We ran DFT (r2SCAN) on the (111) facet of Pd4GeSb (space group Pnma, No. 62) and found that its surface energy is 1.00 J/m2. When the (11-24) facet of Ca3SbBO3 (space group P6_3/mmc, No. 194) is calculated with DFT (r2SCAN), the surface energy is 0.94 J/m2. We ran r²SCAN+rVV10 on the (10-11) surface of Na4Ti5O12 (space group P-3) (remark: perhaps lowered by a distortion) and found that its surface energy is 1.07 J/m2. We ran DFT (r2SCAN) on the (201) facet of L10 MnAl and found that its surface energy is 1.79 J/m2. When the (20-1) surface of Ca3Mg7Pt4 (space group C2/m) is calculated with DFT (r2SCAN), the surface energy is 0.93 J/m2. We ran r²SCAN+rVV10 on the (102) facet of In2BiP (space group I-42d, No. 122) and found that its surface energy is 0.58 J/m2. We ran r²SCAN+rVV10 on the (11-20) facet of HoBiTe3 (space group R3m, No. 160) and found that its surface energy is 0.71 J/m2. We ran DFT (r2SCAN) on the (100) facet of A15 Mo3Ir and found that its surface energy is 3.00 J/m2. We ran DFT (r2SCAN) on the (131) facet of Zr3CdO (space group Cmcm, No. 63) and found that its surface energy is 1.70 J/m2. We ran r²SCAN+rVV10 on the (121) facet of BeAl2O4 (space group Pnma, No. 62) and found that its surface energy is 2.25 J/m2. When the (010) facet of ordered Mg0.25Cd0.75S (space group Pmn2_1, No. 31) is calculated with r²SCAN+rVV10, the surface energy is 0.55 J/m2. When the (01-11) facet of ScTi2N2 (space group P-3m1, No. 164) is calculated with r²SCAN+rVV10, the surface energy is 1.97 J/m2. We ran r²SCAN+rVV10 on the (001) facet of HgGa2Te4 (space group I-42m, No. 121) and found that its surface energy is 0.34 J/m2. We ran DFT (r2SCAN) on the (02-21) facet of V6MnGa (space group R-3m, No. 166) and found that its surface energy is 2.59 J/m2. When the (021) facet of MnFe14Al (space group Cmmm, No. 65) is calculated with DFT (r2SCAN), the surface energy is 2.31 J/m2. We ran DFT (r2SCAN) on the (111) facet of β-Mn-type W3Al2C and found that its surface energy is 2.33 J/m2.